Simulation summary

With DFT-PBEsol, we obtain for a thin (101)-oriented layer of BCo$_{2}$ (t ≈ 8 Å, outermost B atoms replaced with P) a net magnetic moment of 0.58 μB/atom.
Calculations on HfVS4 (P2/m) with DFT-PBEsol yield a net magnetic moment of 0.17 μB/atom.
Calculations on a two-dimensional (2D) nanosheet of CrNbSe$_{4}$ (Pmn2$_{1}$, No. 31) (number of layers: 1) with rev-vdW-DF2 yield a net magnetic moment of 0.41 μB/atom.
Calculations on full-Heusler Co$_{2}$GaZr (110) (film 4.2 angstroms in thickness) with DFT-PBEsol yield a net magnetic moment of 0.00 μB/atom.
Calculations on L10 FeNi (110) (film 7.0 angstroms in thickness) with DFT-PBEsol yield a net magnetic moment of 1.73 μB/atom.
With RPBE, we obtain for a thin (110)-oriented layer of InN (t ≈ 8 Å, outermost In atoms replaced with Ti) a net magnetic moment of 0.10 μB/atom.
Calculations on L10 MnNi (P4/mmm, No. 123) with DFT-PBE yield a net magnetic moment of 2.20 μB/atom.
With DFT-PBE, we obtain for a thin (111)-oriented layer of Co (t ≈ 14 Å, outermost Co atoms replaced with Ni) a net magnetic moment of 1.37 μB/atom.
Calculations on L10 FePt (110) (film 5.7 angstroms in thickness) with LDA (VWN) yield a net magnetic moment of 1.74 μB/atom.
Calculations on ordered Mn$_{2}$RuSi$_{0.5}$Ge$_{0.5}$ (P$\bar{4}$m2, No. 115) with revTPSS (remark: doubtful) yield a net magnetic moment of 0.50 μB/atom.
Calculations on AlCoCu (110) (F$\bar{4}$3m, No. 216) (film 3.9 angstroms in thickness) with DFT-PBEsol yield a net magnetic moment of 0.35 μB/atom.
Calculations on full-Heusler Co$_{2}$SnV (110) (film 4.2 angstroms in thickness) with DFT (LDA) yield a net magnetic moment of 0.00 μB/atom.